Simulation summary

RbSnF3 (space group R3m, #160) was studied in HSE06+D3, where its formation enthalpy equals -2.5 eV per atom.
Within DFT (r2SCAN), rubidium hexafluorobismuthate (RbBiF6) (space group Fm-3m, #225) is found to have a formation enthalpy of -2.4 eV per atom.
Within HSEsol, Li2CdAl2Te5 (space group P1, #1) is found to have a formation enthalpy of -0.8 eV per atom.
Within DFT (r2SCAN), Zr5Si3B (space group P6_3/mcm, #193) is found to have a formation enthalpy of -0.9 eV per atom.
Within vdW-DF-cx, TlBi2O4I (space group P4/mmm) is found to have a formation enthalpy of -1.0 eV per atom.
Within optB88-vdW, Tl2BaTe2 (space group R-3m, #166) is found to have a formation enthalpy of -0.9 eV per atom.
TaWOs (space group P4mm, #99) was studied in DFT (r2SCAN), where its formation enthalpy equals -0.1 eV per atom.
Within r²SCAN+rVV10, WSeS (space group P-3m1) is found to have a formation enthalpy of -0.8 eV per atom.
Within r²SCAN+rVV10, Ca2BrClF2 (space group P4mm, #99) is found to have a formation enthalpy of -3.5 eV per atom.
Within hybrid DFT (HSE06), scandium aluminate perovskite (space group Pnma, #62) is found to have a formation enthalpy of -3.4 eV per atom.
Cs3GdCl6 (space group P-31c, #163) was studied in DFT-PBE, where its formation enthalpy equals -2.2 eV per atom.
CoGeO2(OH)2 (space group Fdd2, #43) was studied in r²SCAN+U, where its formation enthalpy equals -1.4 eV per atom.
Hg9O8Cl2 (space group P-1, #2) was studied in r²SCAN+rVV10, where its formation enthalpy equals -0.5 eV per atom.
Within DFT-PBE, Na4VO4Cl (space group P4/nmm, #129) is found to have a formation enthalpy of -2.0 eV per atom.
Within DFT-PBE, LaPO4 (space group P6422) is found to have a formation enthalpy of -3.0 eV per atom. In the lab, LaPO4 (monoclinic, P21/c) shows a formation enthalpy of -1912.5 kJ/mol, or -3.3036 eV/atom (298 K).
Pd4Au3Hg (space group Im-3m, #229) was studied in DFT (r2SCAN), where its formation enthalpy equals -0.2 eV per atom.
Within r²SCAN+U, NaFeO3 (space group Fddd, #70) is found to have a formation enthalpy of -1.3 eV per atom.
SrB2C2 (space group I4/mcm, #140) was studied in DFT (r2SCAN), where its formation enthalpy equals -0.4 eV per atom.
Within DFT (r2SCAN), MgRhH (space group P4/mmm, #123) is found to have a formation enthalpy of -0.5 eV per atom.
Within DFT (r2SCAN), Cr6ZnAs6Te (space group R3m, #160) is found to have a formation enthalpy of -0.4 eV per atom.
Within r²SCAN+rVV10, CsLi2Br3 (space group Cmcm) is found to have a formation enthalpy of -1.8 eV per atom.
Within DFT-PBE, Li3Mg2Ga (space group P6_3/mmc, #194) is found to have a formation enthalpy of -0.1 eV per atom.
TlNbOBr4 (space group P4, #75) was studied in r²SCAN+rVV10, where its formation enthalpy equals -1.4 eV per atom.
BaAg2S2 (space group I4/mmm, #139) was studied in DFT (r2SCAN), where its formation enthalpy equals -1.0 eV per atom.